gaseous [(CuH)2]⁺, doublet, rearranged, cation of: copper monohydride dimer by ωB97X-D3(BJ) -> ω_1 (harmonic, 6 modes in ascending order) 253 cm⁻¹, ω_2 (harmonic, 6 modes in ascending order) 433 cm⁻¹, ω_3 (harmonic, 6 modes in ascending order) 922 cm⁻¹, ω_4 (harmonic, 6 modes in ascending order) 953 cm⁻¹, ω_5 (harmonic, 6 modes in ascending order) 1212 cm⁻¹, ω_6 (harmonic, 6 modes in ascending order) 1462 cm⁻¹
Si3Ge (P-4m2) with Ga on 2.08% of the Si sites (7.5×10²⁰ cm⁻³), ordered alloy, periodic array of neutral dopants, site beside 2 Si and 2 Ge, at the undoped r2SCAN lattice, site symmetry mm2, no spin-orbit coupling by HSE06 on r2SCAN geometries (remark: not checked against measurements) -> calculated undoped host band gap 0.907 eV